Calculated properties

Sc₅Ru₄Ge in P4/mmm, No. 123
functional: DFT (r2SCAN)
ρλ along the worst axis: 26.6 ×10⁻¹⁶ Ω m²

BaIrV₂O₈ in P3̄, No. 147
functional: DFT (r2SCAN)
Ba 5p PDOS per atom integrated over occupied states: 5.9
DOS-weighted average of E − E_VBM over occupied Ba 5p states: -11.86 eV
Ir 5d PDOS per atom integrated over occupied states: 6.5
DOS-weighted average of E − E_VBM over occupied Ir 5d states: -3.68 eV
V 3d PDOS per atom integrated over occupied states: 3.0
DOS-weighted average of E − E_VBM over occupied V 3d states: -4.43 eV

CoGaGe in Pnma, No. 62
functional: DFT (r2SCAN)
K0: 125 GPa

LaAg₄Si₂ in Cmmm, No. 65
functional: DFT (r2SCAN)
volume per atom: 19.1 Å³ per atom

BaCu₂F₈ in C2, No. 5
functional: DFT (r2SCAN)
E_form: -2.32 eV/atom

Mn₄O(PO₄)₂ in P2₁/c, No. 14
functional: r2SCAN+U shifted to the HSE06 gap
photon energy hν at the 1 per micron onset of direct absorption: 4.70 eV
theoretical absorption onset energy minus bandgap: 0.73 eV
photon energy hν at the 10 per micron onset of direct absorption: 5.97 eV
α at 589 nm (direct transitions only): 0.00 per μm
maximum theoretical PV efficiency for a 0.5-micrometer-thick absorber (direct absorption only): 0.0 %

La₂Ni₆GaSi in C2/m, No. 12
functional: DFT (r2SCAN)
Ga 4s PDOS per atom integrated over occupied states: 1.3
mean energy of the filled gallium 4s states measured from the Fermi level: -7.17 eV
Ga 4p PDOS per atom integrated over occupied states: 2.5
mean energy of the filled gallium 4p states measured from the Fermi level: -2.93 eV
Si 3p PDOS per atom integrated over occupied states: 3.1
mean energy of the filled silicon 3p states measured from the Fermi level: -3.71 eV

TlY₃O₆ in R3̄, No. 148
functional: r2SCAN shifted to the HSE06 gap
long-wavelength refractive index: 1.98
high-frequency dielectric constant ε∞: 3.93
real refractive index (589 nm): 2.03
long-wavelength Δn: 0.012
Δn at 589 nm: 0.017
Abbe no.: 28

Pb₂CoPoO₆ in P1̄, No. 2
functional: r2SCAN+U
total magnetic moment per atom: 0.00 μ_B/atom

Na₂UN₃ in C2/m, No. 12
functional: r2SCAN shifted to the HSE06 gap + SOC
refractive index along the b axis at 589 nm: 1.17
refractive index n for 589 nm light polarised at 49° to the c axis: 2.44
n(589 nm) at 33° from the a axis: 3.05

lanthanum aluminum oxide in Imma, No. 74
functional: DFT (r2SCAN)
VB1–VB2 splitting: 0.01 eV

Sc₅Ga₂Sb₂ in Cmce, No. 64
functional: DFT (r2SCAN)
Sc 3d PDOS per atom integrated over occupied states: 1.8
mean energy of the filled scandium 3d states measured from the Fermi level: -1.89 eV
Ga 4s PDOS per atom integrated over occupied states: 1.2
mean energy of the filled gallium 4s states measured from the Fermi level: -6.56 eV
Ga 4p PDOS per atom integrated over occupied states: 2.8
mean energy of the filled gallium 4p states measured from the Fermi level: -2.03 eV